GaAs (space group F-43m, cubic), S dopant on the As sublattice at the Ga-core Lomer dislocation (pure edge), Burgers vector 1/2⟨110⟩, line along ⟨110⟩, glide plane (001), core structure: 5/7 ring, one defect per 16.0 Å of line / dielectric-dependent r2SCAN hybrid on r2SCAN geometries (remark: the same calculation in r2SCAN missed its lab check in Si; includes the potential of a charged line, which depends on the cell; the crystal between the cell's cores is strongly sheared) / Eb to the dislocation (q = +1, Eb > 0 attractive) 1.10 eV
Al2O3 film on the GaN(0001) substrate, O atom (bonded to 3 Al at 1.84 to 1.90 Å; 4.2 Å from the defect's centre; 5.3 Å into the amorphous Al2O3 from the interface at the N face (000-1) of GaN) at an O vacancy (charge +2; 4.8 Å into the amorphous Al2O3 from the interface at the Ga face (0001) of GaN) in a stack / HSE06 ΔSCF (remark: atoms' shifts narrowly missed their lab check; one small model of the interface; the glass has partly ordered; includes a wider rearrangement of the stack) / ΔBE(O 1s) vs. the interior mean of defect-free amorphous Al2O3 0.23 eV
gas-phase dissociative ionization e⁻ + GaCl3(py) → GaCl2(py)⁺ + Cl + 2 e⁻, py: pyridine / r2SCAN-D4//ωB97X-D3(BJ) (remark: not checked against measurements) / thermochemical threshold Eth(0 K) 10.57 eV
gas-phase DI channel e⁻ + MnOF2 → 2e⁻ + MnOF⁺ + F / PBE0-D3(BJ)//ωB97X-D3(BJ) (remark: not checked against measurements) / thermochemical threshold Eth(0 K) 14.33 eV
amorphous LaAlO3, reaction La-O + NH3 → La-NH2 + H-O of one molecule with one La-O bond, at one 2.59 Å bond picked as typical, with the attacked La bonded to 7 O, and the leaving O to 1 Al and 3 La at angles of 92°, 99° and 102° to the bond / r2SCAN+rVV10 (remark: a learned potential made the glass; other bonds change too) / zero-point vibrational energy correction for the pre-reactive complex with respect to the separated molecule and glass 0.13 eV / ZPE correction to the reaction energy (from the gas-phase molecule and pristine glass) 0.09 eV
the reaction NH3* + Br* → NH2* + HBr* on Si-terminated C49-TiSi2(021) (axes a < c < b) / rev-vdW-DF2 / dTS(N-H), breaking bond 1.62 Å / H···Br distance in the TS geometry (bond making) 1.55 Å / rigid-slab imaginary frequency at the first-order saddle point, given as a positive number 273 1/cm / q_ads(TS), net Bader charge -0.72 e / ZPE correction to Ea,fwd -0.18 eV
Mo(CH3C(CH2)(CH3)N)((CH3)3CN) adsorbed on Mo(110) / RPBE//rev-vdW-DF2 (remark: the same calculation in rev-vdW-DF2 missed its lab check; a ligand is bound by another atom than usual) / ΔEf [Mo(s), CH4(g), NH3(g), H2(g) reference] 6.93 eV
OH-terminated a-WO3 (4.1 OH/nm²) as a model for tungsten native oxide, reaction O-H* + HfCl4 → O-HfCl3* + HCl at a full inhibitor layer of acetic acid (bound by AcOH + OH* → C2H3O2* + H2O; 3.4 per nm²), less one molecule per cell,, 1.46 nm² periodic slab, gas held at 10 Pa / transition-state theory on HSE06-D3(BJ)//r2SCAN+rVV10 (remark: not checked against measurements; a structure isn't fully relaxed; one patch of a glass that a learned potential made; other bonds change too; with estimated vibrations) / log10 of the net rate per site in s⁻¹ at 150 °C, for this reaction in the absence of competing ones 0.9 / log10 of the net rate per site in s⁻¹ at 250 °C, for this reaction in the absence of competing ones 3.1 / log10 of the net rate per site in s⁻¹ at 350 °C, for this reaction in the absence of competing ones 3.3
In-Ga-O in the amorphous phase (In:Ga at. ratio 1:1), H atom (neighbours In at 1.87 Å (which has 5 O), In at 2.33 Å (6 O); nearest O at 2.65 and 2.71 Å) at interstitial H (charge -1; as H on metal; nearest metals In at 1.9 Å, In at 2.3 Å, In at 2.7 Å, In at 3.2 Å and Ga at 3.4 Å) / DFT (r2SCAN) (remark: such values missed their lab check, which had only other elements; a learned potential made the glass; usually not the lowest form at this charge) / ²H quadrupolar coupling constant (C_Q) 0.041 MHz / EFG asymmetry parameter η 0.29
rutile SnO2 (space group P4_2/mnm, tetragonal), Cu_i migration, path: the lowest for long-range travel along one line, charge +2 / DFT (PBEsol) (remark: the supercell may bias an open shell's anisotropy; not checked against measurements) / rate of change of the diffusion barrier with equibiaxial tensile strain in the (001) plane -16 meV/% / slope of the hopping barrier versus tensile strain for uniaxial loading along [100] -3 meV/%
krypton–strontium neutral-atom pair in isolation, lowest state found, E(AB) − E(A) − E(B) / scalar-relativistic PBE0 (remark: not checked against measurements) / interatomic potential at 2.2 Å 3.614 eV / interatomic potential at 2.4 Å 1.927 eV / interatomic potential at 2.6 Å 1.074 eV / interatomic potential at 2.8 Å 0.638 eV / interatomic potential at 3 Å 0.404 eV / interatomic potential at 3.25 Å 0.240 eV
OH/H-terminated Si(100)-(2×1) (one of each per dimer, all OH on the same side of the dimer row), surface Si atom (bonded to O and 2 Si, and to O of the adsorbate; 1.4 Å below the adsorbate-free surface's top heavy atom) beside reacted hexafluoroacetylacetone (enol) (inserted into a surface Si-Si bond), adsorbed at an areal density of 0.85/nm² / r2SCAN+rVV10 (remark: other products may be lower) / d(Si–O) 1.65 Å / smallest bond length d(Si–Si) 2.35 Å / max. Si-Si bond distance 2.37 Å / interatomic distance of the Si-O bond (substrate to adsorbate) 1.67 Å